DFT results

Task: estimate the r2SCAN result for a substitutional yttrium impurity at the aluminum site (Y_Al) in ordered In0.125Al0.875N (Cm) (an ordered alloy, on the 2a site with 4 N neighbours at a mean 1.91 Å).
Answer: distance between Y and its nearest neighbor N in the +1 charge state 2.17 Å, off-center displacement of Y (charge state +1) 0.08 Å, distance between Y and its nearest neighbor N in the 0 charge state 2.18 Å and off-center displacement of Y (charge state 0) 0.04 Å